Simulation summary

Within transition-state theory on r2SCAN+rVV10, RuO4 adsorbed on methylated amorphous SiO2 (a model of SiOCH), with 2.8 Si-CH3 and 1.4 OH per nm² (1.45 nm² cell) (remark: not checked against measurements; a lower, reacted state exists; one patch of a glass that a learned potential made; the slab may have a lower form) is found to have an Ea(molecular desorption, 250 °C) in the Arrhenius rate law of 0.49 eV, a log10 of the pre-exponential factor for molecular desorption in s⁻¹ at 250 °C of 15.4, a log10 of the first-order rate constant for molecular desorption in s⁻¹ at 150 °C of 9.5, a log10 of the first-order rate constant for molecular desorption in s⁻¹ at 250 °C of 10.7, a log10 of the first-order rate constant for molecular desorption in s⁻¹ at 350 °C of 11.4 and a log10 of the first-order rate constant for molecular desorption in s⁻¹ at 450 °C of 11.9.
MoOCl4 adsorbed on a full inhibitor layer of butylphosphonic acid (bound by BuPO3H2 → PC4H10O3* + ½ H2; 5.4 per nm²), less one molecule per cell, on clean W(110) (supercell area of 1.48 nm²) was studied in transition-state theory on rev-vdW-DF2//r2SCAN+rVV10 (remark: not checked against measurements; each molecule is taken to wait as the bound ion; the adsorbed precursor is ionized, so this holds only at about one per cell; the reference layer relaxed to a lower form; with estimated vibrations), where its Ea(molecular desorption, 400 °C) in the Arrhenius rate law equals 2.23 eV, its log10 of the first-order rate constant for molecular desorption in s⁻¹ at 250 °C equals -5.0, its log10 of the first-order rate constant for molecular desorption in s⁻¹ at 400 °C equals -0.1 and its log10 of the first-order rate constant for molecular desorption in s⁻¹ at 550 °C equals 2.9.
HCOOH adsorbed on clean Ru(0001) (supercell area of 1.01 nm²) was studied in transition-state theory on optB88-vdW//r2SCAN+rVV10 (remark: not checked against measurements), where its Ea(molecular desorption, 250 °C) in the Arrhenius rate law equals 0.78 eV, its log10 of the first-order rate constant for molecular desorption in s⁻¹ at 150 °C equals 7.4, its log10 of the first-order rate constant for molecular desorption in s⁻¹ at 250 °C equals 9.2, its log10 of the first-order rate constant for molecular desorption in s⁻¹ at 350 °C equals 10.4 and its log10 of the first-order rate constant for molecular desorption in s⁻¹ at 450 °C equals 11.2.
Within transition-state theory on rev-vdW-DF2//r2SCAN+rVV10, (2,4-dimethylpentadienyl)(ethylcyclopentadienyl)ruthenium adsorbed on a full inhibitor layer of acetylacetone (enol) (bound by Hacac + NH2* → C5H7O2* + NH3; 3.4 per nm²), less one molecule per cell, on NH₂/NH-terminated amorphous Si₃N₄ (4.3 NH₂/nm², 4.3 NH/nm²) (supercell area of 1.16 nm²) (remark: not checked against measurements; crowded by its periodic images; one patch of a glass that a learned potential made; the slab has a lower form; with estimated vibrations) is found to have an Ea(molecular desorption, 250 °C) in the Arrhenius rate law of 0.68 eV, a log10 of the first-order rate constant for molecular desorption in s⁻¹ at 150 °C of 10.8 and a log10 of the first-order rate constant for molecular desorption in s⁻¹ at 250 °C of 12.4.
Within transition-state theory on ωB97M-V//r2SCAN+rVV10, WOCl4 adsorbed on a-Al₂O₃ with a surface OH coverage of 7.2 per nm² (supercell area of 1.11 nm²) (remark: not checked against measurements; includes a surface proton's move; one patch of a glass that a learned potential made; the slab has a lower form) is found to have an Ea(molecular desorption, 250 °C) in the Arrhenius rate law of 1.73 eV, a log10 of the first-order rate constant for molecular desorption in s⁻¹ at 150 °C of -2.6, a log10 of the first-order rate constant for molecular desorption in s⁻¹ at 250 °C of 1.3, a log10 of the first-order rate constant for molecular desorption in s⁻¹ at 350 °C of 4.0 and a log10 of the first-order rate constant for molecular desorption in s⁻¹ at 450 °C of 5.9.